| Compound | Space group | Case | Method | Result |
|---|---|---|---|---|
| Nb3TiB2Sn2 | P3m1 | on the lattice of Nb3TiC2Sn2 | DFT (PBEsol) | density of states within about 0.2 eV of the Fermi level 0.447 states/eV per atom; shear modulus (Hill average) 97.73 GPa; Young's modulus (Hill average) 249.4 GPa; elastic constant C11 277.3 GPa; elastic constant C12 119.6 GPa; elastic constant C13 143.6 GPa |
| Ca2MgPt4Ge3 | P-4m2 | -1% biaxial strain in the (110) plane | HISS | density of states within about 0.2 eV of the Fermi level 0.396 states/eV per atom |
| Mg-Rh-Zn compound Mg₅RhZn | P4/mmm | - | hybrid DFT (HSE06) | density of states within about 0.2 eV of the Fermi level 0.370 states/eV per atom |
| Ru2B3 | P63/mmc | +1% biaxial strain in the (11-20) plane | DFT (r2SCAN) | density of states within about 0.2 eV of the Fermi level 0.198 states/eV per atom; energy relative to the unstrained cell 3.969 meV/atom; mean in-plane stress, positive in tension 6.853 GPa |
| W | - | uniaxial ε_[111] = -2.25%, ε_⊥ = 0 | WC | density of states within about 0.2 eV of the Fermi level 0.460 states/eV per atom; mean Fermi velocity 8.201 10⁵ m/s; uniaxial stress, positive in tension -13.05 GPa |
| SnNbS₂Se₂ | C2/m | [010], [001] shear strain component = +3% | r²SCAN-L | density of states within about 0.2 eV of the Fermi level 0.442 states/eV per atom |
| Hf-Co-Al compound Hf₃Co₄Al | R3̄m | - | rev-vdW-DF2 | density of states within about 0.2 eV of the Fermi level 0.591 states/eV per atom; spin polarisation near the Fermi level 8.55 %; largest spin moment on one atom 0.885 μB |
| TiNb3Ga4 | Pmm2 | - | BEEF-vdW | density of states within about 0.2 eV of the Fermi level 0.416 states/eV per atom |